First-principles data

Cs5Al2F11 [P4/mmm] by DFT (r2SCAN) => cell volume per atom 18.2 Å³ per atom
Zn4AgRh2Ru [I4/mmm] by DFT (r2SCAN) => magnetic moment 0.00 μB per atom